First-principles data

| compound | case | theory | remark | result |
|---|---|---|---|---|
| bilayer of BiTeCl (Te-Bi-Cl from the bottom) on BiTeCl (Cl-Bi-Te from the bottom) in AcB CaB stacking | stacking sequence read from the bottom up, capital letters denote anions | optB86b-vdW | not checked against measurements | valence band edge referenced to the upper vacuum level -6.555 eV; conduction band edge with respect to the vacuum level above the slab -5.224 eV |
| 1L GaInTe3 (α-In2Se3 prototype, bottom→top Te-Ga-Te-In-Te) | polar initial geometry, 4-coordinated metal lower and 6-coordinated metal upper, then relaxed | r2SCAN+rVV10 | not checked against measurements | VBM energy at 0.27 of the Γ→M path referenced to the vacuum level above -5.609 eV; energy of the conduction band bottom at the zone centre with the top-side vacuum level set to zero -5.122 eV |
| a 4-layer stack of GaS in AbbA BccB CbbC AccA stacking | sites lettered from the bottom, anions in capitals | LDA | not checked against measurements | valence band edge referenced to the upper vacuum level -5.802 eV; conduction band edge with respect to the vacuum level above the slab -4.192 eV |
| AP-bilayer AlSe of the GaSe type in AbbA CbbC stacking | stacking sequence read from the bottom up, capital letters denote anions | LDA | not checked against measurements | valence band edge referenced to the upper vacuum level -5.755 eV; conduction band edge with respect to the vacuum level above the slab -4.170 eV |
| bilayer of GaSe-type GaInTe2 (Te-In-Ga-Te from the bottom) on GaSe-type GaInTe2 (Te-Ga-In-Te from the bottom) in AbbA BccB stacking | stacking sequence read from the bottom up, capital letters denote anions | HSE06 on r2SCAN+rVV10 geometries | not checked against measurements | highest valence-band energy minus the top-side vacuum energy, at 0.15 of the way from the Γ point to the K point -5.389 eV; projected weight of the highest-energy valence band state on layer 1 from the bottom 48 %; projected weight of the highest-energy valence band state on layer 2 from the bottom 52 %; energy of the conduction band bottom at the zone centre with the top-side vacuum level set to zero -3.765 eV; wavefunction weight on layer 1 from the bottom at the conduction band edge Ec 53 %; wavefunction weight on layer 2 from the bottom at the conduction band edge Ec 47 % |
| bilayer of WSiGeN4 (N-Ge-N-W-N-Si-N from the bottom) on MoSi2N4 in AbBcBbA BcCaCcB stacking | stacking listed bottom to top, anions in uppercase, layers strained to a common in-plane lattice constant | r2SCAN+rVV10 | not checked against measurements | valence band maximum at the Γ point with respect to the top-surface vacuum level -4.687 eV; projected weight of the highest-energy valence band state on layer 1 from the bottom 97 %; projected weight of the highest-energy valence band state on layer 2 from the bottom 3 %; E_CBM(K) − E_vac (top side) -3.092 eV; wavefunction weight on layer 1 from the bottom at the conduction band edge Ec 0.00 %; wavefunction weight on layer 2 from the bottom at the conduction band edge Ec 100 % |
| anti-aligned MgBr2-on-SnSe2 bilayer in the AbC AcB registry | stacking listed bottom to top, anions in uppercase, layers strained to a common in-plane lattice constant | rev-vdW-DF2 with spin-orbit coupling | not checked against measurements | valence band maximum at the Γ point with respect to the top-surface vacuum level -5.940 eV; projected weight of the highest-energy valence band state on layer 1 from the bottom 100 %; projected weight of the highest-energy valence band state on layer 2 from the bottom 0.00 %; M-valley conduction band edge Ec relative to the vacuum level on the upper side -5.277 eV; wavefunction weight on layer 1 from the bottom at the conduction band edge Ec 98 %; wavefunction weight on layer 2 from the bottom at the conduction band edge Ec 2 % |
| an antiparallel bilayer of MgCl2 on HfS2 in AbC AcB stacking | sites lettered from the bottom, anions in capitals, strained to a common lattice | LDA | not checked against measurements | valence band edge referenced to the upper vacuum level -6.287 eV; conduction band edge with respect to the vacuum level above the slab -5.329 eV |
| parallel CdI2-type ZnBr2-on-PtSe2 bilayer, AbC AbC stacked | stacking listed bottom to top, anions in uppercase, layers strained to a common in-plane lattice constant | rev-vdW-DF2 | not checked against measurements | valence band edge referenced to the upper vacuum level -5.672 eV; conduction band edge with respect to the vacuum level above the slab -4.322 eV |
| a parallel bilayer of MoSi2N4 in AbBcBbA BcCaCcB stacking | at -2% biaxial strain, sites lettered from the bottom, anions in capitals | r2SCAN+rVV10 | not checked against measurements | valence band maximum at the Γ point with respect to the top-surface vacuum level -5.621 eV; projected weight of the highest-energy valence band state on layer 1 from the bottom 86 %; projected weight of the highest-energy valence band state on layer 2 from the bottom 14 %; E_CBM(K) − E_vac (top side) -3.309 eV; wavefunction weight on layer 1 from the bottom at the conduction band edge Ec 0.00 %; wavefunction weight on layer 2 from the bottom at the conduction band edge Ec 100 % |
| 1L AlGaSe3 (α-In2Se3 prototype, bottom→top Se-Al-Se-Ga-Se) | polar initial geometry, 4-coordinated metal lower and 6-coordinated metal upper, then relaxed | LDA | not checked against measurements; another form is lower than the polar one | valence band edge referenced to the upper vacuum level -6.188 eV; conduction band edge with respect to the vacuum level above the slab -5.199 eV |